Computed values

1. free-standing (-111) slab of monoclinic (P21/c) HfO2 with 3 cation layers, bare surfaces: one-shot HSE06 on r2SCAN+rVV10 orbitals and geometries (remark: not checked against measurements; the k-mesh can miss a band edge) electron affinity measured from the bulk EC to the mean of the two surface vacuum levels 2.25 eV
2. vacuum-separated ZrO2 (100) slab containing 12 cation planes and constructed from the non-centrosymmetric orthorhombic structure (space group Pca2_1), polar along c, both faces bare: r2SCAN+rVV10 (remark: not checked against measurements; the k-mesh can miss a band edge) electron affinity measured from the bulk EC to the mean of the two surface vacuum levels 3.41 eV
3. vacuum-separated Hf0.5Zr0.5O2 (011) slab containing 8 cation planes and constructed from the non-centrosymmetric orthorhombic structure (space group Pca2_1), Ps along c, interleaved Hf and Zr atomic layers, each surface carrying 4 H2O and the positive one donating 1 H⁺ to the negative one, counts per 37 Å² cell: one-shot HSE06 on r2SCAN+rVV10 orbitals and geometries (remark: not checked against measurements; some molecules are loosely bound and turn easily; sensitive to the arrangement of H; the k-mesh can miss a band edge) electron affinity from the bulk CBM at the positive polar surface 2.06 eV, electron affinity from the bulk CBM at the negative polar surface 0.80 eV